DFT results

1. Al (aluminum) (Fm$\bar{3}$m), Mn_Al-N_i pair, supercell of 108 sites, pair distance 3.43 Å, 2 shared host neighbours, N with 4 neighbouring Al: r2SCAN shortest N-Al interatomic distance 1.84 angstrom